| Compound | Symmetry | Case | Theory | Remark | Result |
|---|---|---|---|---|---|
| orthorhombic Fe2Pt3 | Fdd2 | - | PBEsol+DMFT | - | largest persistent d-electron local moment in the paramagnet 2.722 μB; maximum instantaneous local moment of a d shell 2.913 μB |
| kotulskite (PdTe) | P63/mmc | - | PBEsol+DMFT | - | largest persistent d-electron local moment in the paramagnet 0.025 μB; maximum instantaneous local moment of a d shell 0.747 μB; quasiparticle mass enhancement factor m*/mb 1.032 |
| orthorhombic Cr5Pt3 | Cmmm | aluminum replacing platinum (next to 8 Cr and 4 Pt), 1-in-12 replacement | PBEsol+DMFT | doubtful: the result may owe much to the strain of another method's geometry | largest persistent d-electron local moment in the paramagnet 1.858 μB; maximum instantaneous local moment of a d shell 2.743 μB |
| VRh3 | Pm-3m | Cr substituting for V, 1 in 8 | PBEsol+DMFT | - | largest persistent d-electron local moment in the paramagnet 1.758 μB; maximum instantaneous local moment of a d shell 2.675 μB |